Calculated properties

* reaction Ru(EtCp)* → Ru(cyclo[C(CHCH3)CHCHCHCH])* + H* on Ru(0001): r²SCAN+rVV10//rev-vdW-DF2 (remark: the same calculation in rev-vdW-DF2 missed its lab check) activation energy (E$_a$) relative to the adsorbed reactant state 0.71 eV
* CCHO* → CCO* + H* on Mo(111): r²SCAN+rVV10//rev-vdW-DF2 (remark: the same calculation in rev-vdW-DF2 missed its lab check) activation energy (E$_a$) relative to the adsorbed reactant state 0.56 eV
* CH$_3$C(O)O* → CH$_3$CO* + O* on Rh(111): rev-vdW-DF2 (remark: this method missed its lab check) activation energy (E$_a$) relative to the adsorbed reactant state 1.09 eV
* CH$_3$C(C)CH$_2$* → CH$_3$C(C)CH* + H* on Ir(111): optB88-vdW//rev-vdW-DF2 (remark: the same calculation in rev-vdW-DF2 missed its lab check) activation energy (E$_a$) relative to the adsorbed reactant state 0.79 eV